Task: estimate the DFT (LDA) result for In5AlGa2Te8 (C2) (remark: doubtful: it includes the strain energy of another functional's geometry).
Answer: energy of mixing from In5Ga3Te8 and In5Al3Te8 in the C2 structure 25.45 meV/atom